Relaxed structures from a DFT study of MoO2(acac)2 adsorbed on Mo(321) precovered with 7.8 O per nm²

They can include metastable forms and reference structures, such as a clean host or a free molecule. Learned potentials proposed many of the starting structures, and made any amorphous part.

A slab (C10H14Mo100O19), relaxed in rev-vdW-DF2 with the first 45 atoms held:
143
Lattice="13.6343 0 0 -5.9991 12.2436 0 0 0 27.5" pbc="T T F"
Mo 0 0 6
Mo 2.363 1.36 6
Mo 4.727 2.721 6
Mo 7.09 4.081 6
Mo 9.453 5.442 6
Mo -1.818 6.802 6
Mo 0.545 8.162 6
Mo 2.909 9.523 6
Mo 5.272 10.883 6
Mo 9.271 0.291 6.841
Mo 11.635 1.652 6.841
Mo 0.364 3.012 6.841
Mo 2.727 4.373 6.841
Mo 5.09 5.733 6.841
Mo 7.453 7.093 6.841
Mo -3.818 8.454 6.841
Mo -1.454 9.814 6.841
Mo 0.909 11.175 6.841
Mo 4.908 0.583 7.683
Mo 7.272 1.943 7.683
Mo 9.635 3.304 7.683
Mo -1.636 4.664 7.683
Mo 0.727 6.025 7.683
Mo 3.09 7.385 7.683
Mo 5.454 8.745 7.683
Mo 7.817 10.106 7.683
Mo -3.454 11.466 7.683
Mo 0.545 0.875 8.525
Mo 2.909 2.235 8.525
Mo 5.272 3.595 8.525
Mo 7.635 4.956 8.525
Mo 9.998 6.316 8.525
Mo -1.272 7.677 8.525
Mo 1.091 9.037 8.525
Mo 3.454 10.397 8.525
Mo 5.817 11.758 8.525
Mo 9.817 1.166 9.366
Mo 12.18 2.526 9.366
Mo 0.909 3.887 9.366
Mo 3.272 5.247 9.366
Mo 5.636 6.608 9.366
Mo 7.999 7.968 9.366
Mo -3.272 9.328 9.366
Mo -0.909 10.689 9.366
Mo 1.454 12.049 9.366
Mo 3.109 0.109 10.206
Mo 5.461 1.476 10.209
Mo 7.827 2.826 10.207
Mo 10.176 4.194 10.23
Mo -1.082 5.555 10.213
Mo 1.276 6.903 10.223
Mo 3.642 8.268 10.21
Mo 6.01 9.633 10.183
Mo -5.257 10.989 10.219
Mo -3.047 7.22 11.03
Mo 4.043 11.29 11.048
Mo 12.398 0.42 11.062
Mo 1.123 1.782 11.061
Mo 3.511 3.141 11.059
Mo 5.85 4.499 11.057
Mo 8.206 5.873 11.052
Mo -0.697 8.558 11.059
Mo 1.676 9.929 11.064
Mo 8.025 0.691 11.884
Mo 10.402 2.018 11.949
Mo -0.924 3.434 11.905
Mo 1.489 4.766 11.901
Mo 3.857 6.134 11.917
Mo 6.195 7.501 11.892
Mo 8.547 8.912 11.943
Mo -2.683 10.191 11.901
Mo -0.328 11.568 11.905
Mo 4.298 9.182 12.73
Mo 3.729 1.043 12.786
Mo 6.099 2.402 12.758
Mo 8.422 3.77 12.765
Mo 10.783 5.129 12.754
Mo -0.566 6.475 12.807
Mo 1.897 7.801 12.778
Mo 6.596 10.589 12.76
Mo -4.613 11.928 12.765
Mo 8.843 6.748 13.446
Mo 1.629 2.677 13.488
Mo -0.15 9.357 13.527
Mo 2.26 10.736 13.519
Mo 13.019 1.214 13.555
Mo 4.123 3.963 13.556
Mo 6.426 5.364 13.573
Mo -2.566 8.087 13.592
Mo 4.506 12.116 13.581
Mo 8.411 1.42 14.317
Mo -0.443 4.057 14.328
Mo 1.877 5.57 14.283
Mo 6.518 8.305 14.35
Mo -2.243 11.057 14.296
Mo 0.166 12.206 14.296
O 3.336 2.262 14.418
Mo 10.75 2.908 14.361
Mo 4.257 6.84 14.36
O 1.614 9.034 14.429
O 6.308 11.749 14.435
Mo 8.903 9.624 14.527
O 6.51 1.841 14.736
O -4.143 11.523 14.735
O 8.832 3.385 14.788
O 0.013 5.948 14.76
O 4.618 8.751 14.769
O 7.437 6.538 14.944
O 10.121 1.074 15.214
O -1.12 2.428 15.184
O 3.59 5.18 15.213
O -2.903 9.293 15.229
O -0.518 10.57 15.169
Mo 8.821 5.195 15.693
O 7.699 9.066 15.78
O -3.056 6.338 16.029
O 6.955 4.375 16.126
H -0.883 7.754 16.164
H 4.882 2.719 16.427
C 6.802 3.455 17.02
O 9.847 3.962 17.009
C -2.672 6.982 17.084
C -1.229 7.387 17.139
C 5.377 3.111 17.33
O 8.208 6.149 17.395
H -0.618 6.502 17.382
H 4.836 4.027 17.612
C 7.85 2.796 17.699
C 9.235 3.032 17.678
H 10.704 1.503 17.754
H -1.06 8.158 17.9
H 5.297 2.372 18.136
C -3.515 7.326 18.148
C 8.782 6.954 18.223
H 7.529 2.008 18.38
C 10.156 2.145 18.464
H 7.178 8.21 18.815
H -3.11 7.961 18.934
H 10.898 2.756 18.996
H 9.616 1.507 19.173
C 7.874 7.498 19.286
H 7.274 6.687 19.721
H 8.43 8.018 20.075

A slab (C10H14Mo100O19), relaxed in rev-vdW-DF2 with the first 45 atoms held:
143
Lattice="13.6343 0 0 -5.9991 12.2436 0 0 0 27.5" pbc="T T F"
Mo 0 0 6
Mo 2.363 1.36 6
Mo 4.727 2.721 6
Mo 7.09 4.081 6
Mo 9.453 5.442 6
Mo -1.818 6.802 6
Mo 0.545 8.162 6
Mo 2.909 9.523 6
Mo 5.272 10.883 6
Mo 9.271 0.291 6.841
Mo 11.635 1.652 6.841
Mo 0.364 3.012 6.841
Mo 2.727 4.373 6.841
Mo 5.09 5.733 6.841
Mo 7.453 7.093 6.841
Mo -3.818 8.454 6.841
Mo -1.454 9.814 6.841
Mo 0.909 11.175 6.841
Mo 4.908 0.583 7.683
Mo 7.272 1.943 7.683
Mo 9.635 3.304 7.683
Mo -1.636 4.664 7.683
Mo 0.727 6.025 7.683
Mo 3.09 7.385 7.683
Mo 5.454 8.745 7.683
Mo 7.817 10.106 7.683
Mo -3.454 11.466 7.683
Mo 0.545 0.875 8.525
Mo 2.909 2.235 8.525
Mo 5.272 3.595 8.525
Mo 7.635 4.956 8.525
Mo 9.998 6.316 8.525
Mo -1.272 7.677 8.525
Mo 1.091 9.037 8.525
Mo 3.454 10.397 8.525
Mo 5.817 11.758 8.525
Mo 9.817 1.166 9.366
Mo 12.18 2.526 9.366
Mo 0.909 3.887 9.366
Mo 3.272 5.247 9.366
Mo 5.636 6.608 9.366
Mo 7.999 7.968 9.366
Mo -3.272 9.328 9.366
Mo -0.909 10.689 9.366
Mo 1.454 12.049 9.366
Mo 3.105 0.113 10.193
Mo 5.491 1.49 10.183
Mo 7.81 2.829 10.226
Mo 10.182 4.182 10.201
Mo -1.096 5.546 10.212
Mo 1.265 6.894 10.206
Mo 3.616 8.263 10.197
Mo 5.985 9.615 10.205
Mo -5.271 10.981 10.177
Mo 1.099 1.779 11.019
Mo 12.368 0.41 11.055
Mo 3.473 3.119 11.06
Mo 5.852 4.505 11.082
Mo 8.201 5.859 11.08
Mo -3.046 7.195 11.082
Mo -0.706 8.542 11.07
Mo 1.64 9.915 11.057
Mo 3.989 11.3 11.068
Mo 7.999 0.678 11.921
Mo 10.362 2.046 11.911
Mo -0.917 3.411 11.9
Mo 1.447 4.77 11.896
Mo 3.799 6.121 11.912
Mo 6.161 7.511 11.941
Mo 8.569 8.868 11.895
Mo -2.724 10.185 11.916
Mo -0.347 11.558 11.894
Mo 3.753 1.008 12.618
Mo 8.4 3.692 12.74
Mo 4.198 9.168 12.74
Mo 6.576 10.523 12.678
Mo -4.667 11.934 12.662
Mo 10.769 5.098 12.791
Mo -0.432 6.426 12.822
Mo 1.889 7.843 12.766
Mo 6.028 2.361 12.874
Mo 3.931 4.046 13.445
Mo 12.91 1.135 13.523
Mo -0.226 9.447 13.548
Mo 1.547 2.562 13.56
Mo 6.371 5.27 13.643
Mo 8.577 6.762 13.569
Mo -2.476 7.993 13.583
Mo 2.168 10.743 13.644
Mo 4.479 12.094 13.649
O 2.499 0.628 14.213
O 7.718 11.459 14.221
Mo -0.44 4.081 14.283
Mo -4.744 9.732 14.297
O 5.293 10.144 14.256
Mo -2.447 11.044 14.296
Mo 6.049 0.101 14.385
Mo 8.468 1.527 14.421
Mo 10.905 2.73 14.377
Mo 4.232 6.906 14.414
Mo 6.45 8.425 14.489
O 1.518 9.007 14.457
Mo 1.898 5.558 14.638
O 10.301 6.196 14.563
O 0.004 6.047 14.805
O 11.596 0.903 15.031
O 2.518 3.717 14.975
C 5.61 3.471 15.108
O -2.988 9.249 15.138
O 3.018 11.866 15.062
Mo 9.193 4.56 15.159
O 8.205 7.991 15.204
O -0.658 10.652 15.189
H 4.542 3.67 15.365
C 5.716 1.968 15.467
O 6.927 1.38 15.839
O 9.454 2.602 15.788
O 5.204 7.922 15.791
O 2.886 6.48 15.867
C 6.294 4.446 15.991
H 3.638 1.832 16.145
O -1.411 3.657 16.058
O 7.552 4.278 16.313
C 4.65 1.626 16.515
H 4.719 0.567 16.811
H -0.32 1.313 16.862
H 4.45 5.256 16.864
O 10.1 5.031 16.983
C 5.519 5.149 17.08
H 0.744 2.682 17.244
C -1.347 3.124 17.257
H 5.938 6.144 17.281
H 4.83 2.231 17.423
C -0.207 2.195 17.517
H 5.634 4.54 17.996
C 10.298 4.377 18.065
C 11.331 3.423 18.218
H -0.169 1.87 18.563
H 8.373 4.324 18.935
H 11.425 2.935 19.186
C 9.378 4.688 19.207
H 9.299 5.777 19.33
H 9.694 4.222 20.147

A slab (C10H14Mo100O19), relaxed in rev-vdW-DF2 with the first 45 atoms held:
143
Lattice="13.6343 0 0 -5.9991 12.2436 0 0 0 30" pbc="T T F"
Mo 0 0 6
Mo 2.363 1.36 6
Mo 4.727 2.721 6
Mo 7.09 4.081 6
Mo 9.453 5.442 6
Mo -1.818 6.802 6
Mo 0.545 8.162 6
Mo 2.909 9.523 6
Mo 5.272 10.883 6
Mo 9.271 0.291 6.841
Mo 11.635 1.652 6.841
Mo 0.364 3.012 6.841
Mo 2.727 4.373 6.841
Mo 5.09 5.733 6.841
Mo 7.453 7.093 6.841
Mo -3.818 8.454 6.841
Mo -1.454 9.814 6.841
Mo 0.909 11.175 6.841
Mo 4.908 0.583 7.683
Mo 7.272 1.943 7.683
Mo 9.635 3.304 7.683
Mo -1.636 4.664 7.683
Mo 0.727 6.025 7.683
Mo 3.09 7.385 7.683
Mo 5.454 8.745 7.683
Mo 7.817 10.106 7.683
Mo -3.454 11.466 7.683
Mo 0.545 0.875 8.525
Mo 2.909 2.235 8.525
Mo 5.272 3.595 8.525
Mo 7.635 4.956 8.525
Mo 9.998 6.316 8.525
Mo -1.272 7.677 8.525
Mo 1.091 9.037 8.525
Mo 3.454 10.397 8.525
Mo 5.817 11.758 8.525
Mo 9.817 1.166 9.366
Mo 12.18 2.526 9.366
Mo 0.909 3.887 9.366
Mo 3.272 5.247 9.366
Mo 5.636 6.608 9.366
Mo 7.999 7.968 9.366
Mo -3.272 9.328 9.366
Mo -0.909 10.689 9.366
Mo 1.454 12.049 9.366
Mo 3.097 0.116 10.209
Mo 5.459 1.474 10.216
Mo 7.824 2.828 10.21
Mo 10.18 4.185 10.214
Mo -1.072 5.543 10.213
Mo 1.275 6.922 10.211
Mo 3.649 8.261 10.216
Mo 5.995 9.641 10.208
Mo -5.263 10.994 10.209
Mo 12.397 0.425 11.08
Mo 1.141 1.777 11.056
Mo 3.496 3.15 11.075
Mo 5.868 4.502 11.065
Mo 8.217 5.851 11.061
Mo -3.038 7.215 11.072
Mo -0.677 8.58 11.059
Mo 1.678 9.942 11.074
Mo 4.044 11.299 11.066
Mo 8.577 8.879 11.842
Mo 8.026 0.698 11.901
Mo 10.392 2.062 11.916
Mo -0.886 3.426 11.893
Mo 1.493 4.776 11.921
Mo 3.851 6.158 11.898
Mo 6.236 7.493 11.904
Mo -2.676 10.211 11.913
Mo -0.36 11.598 11.899
Mo 3.71 1.051 12.793
Mo 6.101 2.385 12.761
Mo 8.434 3.753 12.807
Mo 10.825 5.086 12.75
Mo -0.446 6.47 12.8
Mo 1.901 7.828 12.767
Mo 4.293 9.189 12.804
Mo 6.662 10.518 12.788
Mo -4.628 11.905 12.759
Mo 12.964 1.224 13.513
Mo 4.083 3.992 13.517
Mo 8.804 6.659 13.514
Mo -2.625 8.085 13.507
Mo 2.148 10.815 13.488
Mo 1.6 2.601 13.569
Mo 6.321 5.349 13.593
Mo -0.136 9.354 13.57
Mo 4.54 12.079 13.61
Mo 6.85 8.242 14.219
Mo 8.45 1.53 14.304
Mo 10.893 2.707 14.326
Mo -0.464 4.254 14.292
Mo 2.003 5.468 14.322
Mo 4.272 7.025 14.318
Mo -4.603 9.554 14.258
Mo -2.301 11.066 14.307
Mo 0.139 12.234 14.335
O 3.4 2.281 14.421
O 8.132 4.98 14.444
O -0.887 7.66 14.435
O 6.355 11.76 14.432
O 3.814 10.336 14.457
O 6.56 1.875 14.759
O 11.288 4.599 14.762
O 2.389 7.356 14.783
O -4.156 11.472 14.788
O 10.149 1.133 15.241
O 1.258 3.866 15.198
O 5.998 6.687 15.209
O -0.588 10.613 15.2
H 7.746 9.456 16.44
H 9.524 5.13 16.687
H -2.197 6.497 16.735
H -0.11 7.607 16.743
H 8.109 11.137 16.92
H 6.436 10.495 17.079
C 7.503 10.262 17.186
H 8.072 5.971 17.301
H -0.186 9.269 17.406
C 9.05 5.547 17.583
C -2.521 7.007 17.642
C -0.299 8.2 17.645
C 9.888 6.613 18.235
C -1.667 7.949 18.206
H 8.851 4.748 18.312
H 0.449 7.959 18.416
C 7.888 9.734 18.544
O -4.509 9.693 18.805
H 5.83 9.413 19.101
O 9.446 7.098 19.319
O -1.943 8.666 19.25
C 6.864 9.316 19.427
Mo -3.46 8.768 20.581
C 7.097 8.848 20.715
H 4.99 8.612 21.15
O -3.055 10.33 21.127
O 8.27 8.678 21.234
C 5.965 8.512 21.638
O -2.838 7.687 21.739
H 6.093 7.486 22.012
H 6.002 9.178 22.514
